Simulation summary

HSE predicts that the (101) surface plane of tetragonal tantalum tungsten silicide (Ta2WSi2) [P4/mbm, #127] (film thickness 12.4 Å) has a mean density of states in a window of roughly ±0.2 eV centred on E_F of 0.396 states/eV per atom.
r²SCAN gives Zn substituting for Si in FeSi [Pm-3m] (1 in 16) a lattice parameter along the a axis of 2.731 angstrom, a mean distance between the dopant and its 8 nearest neighbours of 2.425 angstrom and a relative change in volume per atom of 0.416 %.
vdW-DF-C09 predicts that the scheelite-type SrWO4 (101) surface (film thickness 9.8 Å) (remark: doubtful: it includes the strain energy of another functional's geometry) has a surface energy of 0.84 J/m2.
GGA-PBEsol gives tetragonal Li2TlAsS4 [I-42m, #121] a ΔE_f of -0.65 eV per atom.
GGA-PBEsol predicts that trigonal scandium carbide (Sc2C) [P-3m1, #164] has a V/N of 17.5 Å³ per atom.
PET-OMat-S (machine-learned potential) predicts that the neutral V_Fe defect in tetragonal intermetallic YFePd6 [P4/mmm, #123] (32-atom simulation cell, with respect to the elemental phases) has a ΔE_f of 1.43 eV.
rev-vdW-DF2 gives a neutral S-on-Sn antisite in Cd2SnS2Se [P3m1] (24-atom cell, from the pure elements) a ΔE_f of 1.70 eV.
r²SCAN gives the orthorhombic intermetallic Fe2CoNi (110) surface [Pmmm, #47] (film thickness 8.1 Å) (remark: doubtful: it includes the strain energy of another functional's geometry) a surface energy of 2.31 J/m2.
r2SCAN-L gives the N_S defect (site 2 of 3) in trigonal TaSnS3Se [P3m1, #156] (1 in every 12 substituted) (remark: doubtful: it includes the strain energy of another functional's geometry) a substitution energy E_sub of 2.30 eV.
SevenNet-l3i5 (machine-learned potential) predicts that rhombohedral intermetallic YNi4GaAl2 [R-3m, #166] has a wavenumber of the lowest-lying optical phonon at the Brillouin zone centre (negative if imaginary) of 96.78 cm-1.
mBEEF predicts that the Si_Sn defect (site 1 of 2) in orthorhombic intermetallic Ni6AuIn3Sn2 [Pmm2, #25] (1 in every 4 substituted) (remark: doubtful: it includes the strain energy of another functional's geometry) has a substitution energy E_sub of 0.39 eV.
MACE-MPA-0 (machine-learned potential) predicts that tetragonal intermetallic BaAuIn3 [I4mm, #107] has a Hill shear modulus of 16.72 GPa, an E_VRH of 43.72 GPa, a second-order elastic constant C11 of 54.87 GPa, a second-order elastic constant C12 of 20.81 GPa, a second-order elastic constant C13 of 33.31 GPa and a second-order elastic constant C33 of 60.85 GPa.
PET-OMat-S (machine-learned potential) gives the Zn_Cu defect in orthorhombic calcium copper oxide (CaCu2O4) [Pmna, #53] (1 in every 8 substituted) a substitution energy E_sub of -0.34 eV.
SG4 predicts that the neutral V_Ge defect (site 6 of 8) in monoclinic tantalum niobium molybdenum germanide (TaNb2MoGe8) [Pm, #6] (24-site supercell) has a mean density of states in a window of roughly ±0.4 eV centred on E_F of 0.548 states/eV per atom.
GGA-PBEsol gives Pb substituting for Sn in Nb6MoSn [Pm-3] (1 in 4) a substitution energy E_sub of 1.14 eV.
optB88-vdW gives the (010) surface plane of orthorhombic iridium indium bismuth oxide (IrIn2BiO8) [Cmmm, #65] (film thickness 6.9 Å) (remark: not the ground state; doubtful: it includes the strain energy of another functional's geometry) a surface energy of 0.58 J/m2.